Simulation summary

Crystal  Symmetry  Case  Theory  Remark  Enthalpy of formation [eV atom⁻¹]  expt.
BiCrSnO5  C2/m  -  PBE+U  -  -1.67  -
potassium hexafluorobromate  #148  -  DFT (PBEsol)  -  -1.60  -
TiNbN2  #141  -  PET-OMAD-S (machine-learned potential)  -  -1.57  -
KLaSn2O6  #123  started as P4/mmm  MACE-MPA-0+D3(BJ) (machine-learned potential)  -  -2.39  -
Mo3Ge2Si4  #42  -  r2SCAN meta-GGA  -  -0.32  -
Sr2Ta2Ir4Ga  #12  -  WC  doubtful: it includes the strain energy of another functional's geometry  -0.41  -
Ba2GaTaO6  #123  -  DFT (PBE)  -  -2.71  -
Mn6FePtN2  #123  -  DFT (PBE)  doubtful  -0.24  -
ordered Mg0.5Zn0.5O  #6  -  DFT (PBEsol)  -  -2.09  -
SrAl2ZrO6  #155  -  DFT (PBE)  doubtful: it includes the strain energy of another functional's geometry  -3.07  -
CoAs  P63/mmc  -  r2SCAN meta-GGA  -  -0.20  CoAs (Pnma): formation enthalpy = -40.6 kJ/mol (298.15 K)
RuIrCuPt  #99  -  DFT (PBEsol)  -  -0.04  -
TiWN  Cm  -  PET-MAD-S 1.6 (machine-learned potential)  -  -0.93  -
WMo5  #10  -  DFT (PBEsol)  -  0.00  -
BiGe2SbSe5  #156  -  PET-OMat-S (machine-learned potential)  doubtful: it includes the strain energy of another functional's geometry  -0.26  -
Fe2CuNi  #166  -  DFT (PBEsol)  -  0.09  -
Zr3InN4  #221  -  SevenNet-l3i5 (machine-learned potential)  -  -1.13  -
AgH2N  #82  -  r2SCAN meta-GGA  doubtful: it includes the strain energy of another functional's geometry  0.15  -
ordered ZrS1.5Se0.5  #164  -  PBE+D3(BJ)  -  -1.41  -
HgZn4S3Se2  #160  -  r2SCAN meta-GGA  doubtful: it includes the strain energy of another functional's geometry  -0.75  -
ScAuTi2O6  I-42m  -  r2SCAN meta-GGA  -  -2.69  -
Pb7S4Se3  #166  R-3m order with 29% unlike pairs  DFT-LDA  -  -0.66  -
InNbO2  #166  -  DFT-LDA  doubtful: it includes the strain energy of another functional's geometry  -1.92  -
Mo3TiS8  #187  -  DFT (PBEsol)  doubtful: it includes the strain energy of another functional's geometry  -1.03  -
Si4C3Ge  Amm2  -  SCAN  -  0.18  -
Sn2GeSiO8  #5  -  DFT (PBE)  -  -1.76  -
InGa6Sb7  #160  -  PET-OMAD-S (machine-learned potential)  -  -0.11  -
ZrSi3O8  P3m1  -  AM05  -  -2.80  -
In2Ga2AlAs5  #160  -  PET-OMat-S (machine-learned potential)  -  -0.30  -
TiW5N6  P-31m  -  r2SCAN meta-GGA  -  -0.53  -
KLiCoF4  P63  -  PBE+U  -  -2.75  -
MgAg4Cd2Sn  #166  -  TPSS  doubtful: it includes the strain energy of another functional's geometry  -0.07  -